Computed values

We ran r²SCAN on CoNi<sub>2</sub> (I4/mmm, no. 139) and found that its bulk modulus B<sub>0</sub> is 224 GPa.
When HfZr<sub>3</sub>N<sub>4</sub> (P-3m1, no. 164) is calculated with r²SCAN, the bulk modulus B<sub>0</sub> is 260 GPa.
We ran PBEsol on Cu<sub>2</sub>GeO<sub>3</sub> (Cmc2<sub>1</sub>, no. 36) and found that its bulk modulus B<sub>0</sub> is 53 GPa.
We ran r2SCAN+rVV10 on Sn<sub>4</sub>Se<sub>3</sub>S (R-3m, no. 166) and found that its bulk modulus B<sub>0</sub> is 28 GPa.
We ran r²SCAN on Zn<sub>3</sub>SeS<sub>2</sub> (Imm2, no. 44) and found that its bulk modulus B<sub>0</sub> is 74 GPa.
We ran r²SCAN on LaBiO<sub>4</sub> (Cmc2<sub>1</sub>, no. 36) and found that its bulk modulus B<sub>0</sub> is 109 GPa.
We ran r2SCAN+U on Cu<sub>3</sub>Co<sub>2</sub>AlO<sub>6</sub> (P-3m1, no. 164) and found that its bulk modulus B<sub>0</sub> is 195 GPa.
We ran r²SCAN on RhBO<sub>3</sub> (R-3c, no. 167) and found that its bulk modulus B<sub>0</sub> is 231 GPa.